Calculations on interstitial N in Ge4Se3S [P-1] (an ordered alloy) with hybrid DFT (HSE06) (remark: this charge state isn't settled) yield a shortest N–Ge bond length, q = -1 of 1.78 Å and a shortest N–Ge bond length, q = -3 of 1.84 Å.